First-principles data

Calculations on gaseous Sn(OtBu)2 (name: bis(tert-butoxo)tin) with binary-encounter-Bethe (BEB) theory on Hartree-Fock orbitals with an ωB97M-V threshold (remark: not checked against measurements) yield a total electron-impact ionization cross section at 10 eV of 0.219 Å², a total electron-impact ionization cross section at 12 eV of 0.773 Å², a total electron-impact ionization cross section at 15 eV of 2.86 Å², a total electron-impact ionization cross section at 20 eV of 8.79 Å², a total electron-impact ionization cross section at 30 eV of 17.8 Å² and a total electron-impact ionization cross section at 50 eV of 25.6 Å².
With binary-encounter-Bethe (BEB) theory on Hartree-Fock orbitals with an ωB97M-V threshold, we obtain for gaseous H2NO (name: aminoxyl radical) (remark: not checked against measurements) a total electron-impact ionization cross section at 10 eV of 0.0165 Å², a total electron-impact ionization cross section at 12 eV of 0.112 Å², a total electron-impact ionization cross section at 15 eV of 0.415 Å², a total electron-impact ionization cross section at 20 eV of 1.01 Å², a total electron-impact ionization cross section at 30 eV of 2.18 Å² and a total electron-impact ionization cross section at 50 eV of 3.39 Å².
Calculations on gaseous Ru(PF3)3 (name: tris(trifluorophosphine)ruthenium) with binary-encounter-Bethe (BEB) theory on Hartree-Fock orbitals with an ωB97M-V threshold (remark: not checked against measurements; Hartree-Fock's electronic state may differ from DFT's; a ground state's spin is unsure) yield a total electron-impact ionization cross section at 10 eV of 0.228 Å², a total electron-impact ionization cross section at 12 eV of 0.749 Å², a total electron-impact ionization cross section at 15 eV of 1.77 Å², a total electron-impact ionization cross section at 20 eV of 3.82 Å², a total electron-impact ionization cross section at 30 eV of 9.47 Å² and a total electron-impact ionization cross section at 50 eV of 15.9 Å².
With binary-encounter-Bethe (BEB) theory on Hartree-Fock orbitals with an ωB97M-V threshold, we obtain for gaseous AlH3(PMe3) (name: trihydrido(trimethylphosphine)aluminium) (remark: not checked against measurements) a total electron-impact ionization cross section at 10 eV of 0.217 Å², a total electron-impact ionization cross section at 12 eV of 1.53 Å², a total electron-impact ionization cross section at 15 eV of 3.45 Å², a total electron-impact ionization cross section at 20 eV of 7.34 Å², a total electron-impact ionization cross section at 30 eV of 12.7 Å² and a total electron-impact ionization cross section at 50 eV of 16.4 Å².
Calculations on gaseous nOctSH (name: 1-octanethiol) with binary-encounter-Bethe (BEB) theory on Hartree-Fock orbitals with an ωB97M-V threshold (remark: not checked against measurements) yield a total electron-impact ionization cross section at 10 eV of 0.195 Å², a total electron-impact ionization cross section at 12 eV of 0.637 Å², a total electron-impact ionization cross section at 15 eV of 2.83 Å², a total electron-impact ionization cross section at 20 eV of 8.28 Å², a total electron-impact ionization cross section at 30 eV of 16.4 Å² and a total electron-impact ionization cross section at 50 eV of 23.3 Å².
Calculations on gaseous TaHCl2 (name: dichlorohydridotantalum) with binary-encounter-Bethe (BEB) theory on Hartree-Fock orbitals with an ωB97M-V threshold (remark: not checked against measurements; Hartree-Fock's electronic state may differ from DFT's) yield a total electron-impact ionization cross section at 10 eV of 0.194 Å², a total electron-impact ionization cross section at 12 eV of 0.519 Å², a total electron-impact ionization cross section at 15 eV of 1.78 Å², a total electron-impact ionization cross section at 20 eV of 4.71 Å², a total electron-impact ionization cross section at 30 eV of 8.22 Å² and a total electron-impact ionization cross section at 50 eV of 10.8 Å².
Calculations on gaseous FeS (name: iron monosulfide) with binary-encounter-Bethe (BEB) theory on Hartree-Fock orbitals with an ωB97M-V threshold (remark: not checked against measurements; Hartree-Fock's electronic state may differ from DFT's) yield a total electron-impact ionization cross section at 10 eV of 0.306 Å², a total electron-impact ionization cross section at 12 eV of 0.888 Å², a total electron-impact ionization cross section at 15 eV of 2.09 Å², a total electron-impact ionization cross section at 20 eV of 3.67 Å², a total electron-impact ionization cross section at 30 eV of 5.53 Å² and a total electron-impact ionization cross section at 50 eV of 6.75 Å².
Calculations on gaseous Ge(OH)(hfac) (name: (hexafluoroacetylacetonato)(hydroxo)germanium) with binary-encounter-Bethe (BEB) theory on Hartree-Fock orbitals with an ωB97M-V threshold (remark: not checked against measurements) yield a total electron-impact ionization cross section at 10 eV of 0.00683 Å², a total electron-impact ionization cross section at 12 eV of 0.384 Å², a total electron-impact ionization cross section at 15 eV of 1.19 Å², a total electron-impact ionization cross section at 20 eV of 3.29 Å², a total electron-impact ionization cross section at 30 eV of 8.90 Å² and a total electron-impact ionization cross section at 50 eV of 15.4 Å².
Calculations on gaseous 1,3,5-C6H3F3 (name: 1,3,5-trifluorobenzene) with binary-encounter-Bethe (BEB) theory on Hartree-Fock orbitals with an ωB97M-V threshold (remark: not checked against measurements) yield a total electron-impact ionization cross section at 10 eV of 0.0575 Å², a total electron-impact ionization cross section at 12 eV of 0.589 Å², a total electron-impact ionization cross section at 15 eV of 1.36 Å², a total electron-impact ionization cross section at 20 eV of 3.04 Å², a total electron-impact ionization cross section at 30 eV of 6.88 Å² and a total electron-impact ionization cross section at 50 eV of 11.0 Å².
With binary-encounter-Bethe (BEB) theory on Hartree-Fock orbitals with an ωB97M-V threshold, we obtain for gaseous PHEt (name: ethylhydridophosphorus) (remark: not checked against measurements) a total electron-impact ionization cross section at 10 eV of 0.199 Å², a total electron-impact ionization cross section at 12 eV of 0.709 Å², a total electron-impact ionization cross section at 15 eV of 1.80 Å², a total electron-impact ionization cross section at 20 eV of 3.97 Å², a total electron-impact ionization cross section at 30 eV of 7.06 Å² and a total electron-impact ionization cross section at 50 eV of 9.34 Å².
Calculations on gaseous S3 (name: trisulfur) with binary-encounter-Bethe (BEB) theory on Hartree-Fock orbitals with an ωB97M-V threshold (remark: not checked against measurements) yield a total electron-impact ionization cross section at 10 eV of 0.0618 Å², a total electron-impact ionization cross section at 12 eV of 0.964 Å², a total electron-impact ionization cross section at 15 eV of 2.41 Å², a total electron-impact ionization cross section at 20 eV of 4.95 Å², a total electron-impact ionization cross section at 30 eV of 8.07 Å² and a total electron-impact ionization cross section at 50 eV of 10.2 Å².
With binary-encounter-Bethe (BEB) theory on Hartree-Fock orbitals with an ωB97M-V threshold, we obtain for gaseous GaMe(NCO) (name: (isocyanato)(methyl)gallium) (remark: not checked against measurements) a total electron-impact ionization cross section at 10 eV of 0.241 Å², a total electron-impact ionization cross section at 12 eV of 0.501 Å², a total electron-impact ionization cross section at 15 eV of 1.34 Å², a total electron-impact ionization cross section at 20 eV of 3.23 Å², a total electron-impact ionization cross section at 30 eV of 6.27 Å² and a total electron-impact ionization cross section at 50 eV of 9.01 Å².